First-principles data

| formula | symmetry | method | result |
|---|---|---|---|
| C12H11NO3 | No. 2 | r2SCAN+rVV10 | bandgap pressure coefficient α_P -146 meV/GPa; calculated slope of E_g versus the natural logarithm of volume 1.68 eV; calculated volume deformation potential of the minimum direct band gap 2.58 eV; modulus of hydrostatic compression 11.5 GPa |
| Ba2SrCaS4 | No. 10 | r2SCAN+rVV10 | bandgap pressure coefficient α_P -39.6 meV/GPa; calculated slope of E_g versus the natural logarithm of volume 2.04 eV; calculated volume deformation potential of the minimum direct band gap 2.00 eV; modulus of hydrostatic compression 51.5 GPa |
| Sr7Ir4O19 | No. 2 | r2SCAN meta-GGA | bandgap pressure coefficient α_P -10.0 meV/GPa; calculated slope of E_g versus the natural logarithm of volume 1.07 eV; calculated volume deformation potential of the minimum direct band gap 1.31 eV; volume scaling exponent of the magnetic moment 0.38; modulus of hydrostatic compression 107 GPa |
| KAg3S2 | No. 227 | r2SCAN meta-GGA | bandgap pressure coefficient α_P 26.8 meV/GPa; calculated slope of E_g versus the natural logarithm of volume -0.65 eV; calculated volume deformation potential of the minimum direct band gap -0.65 eV; modulus of hydrostatic compression 24.1 GPa |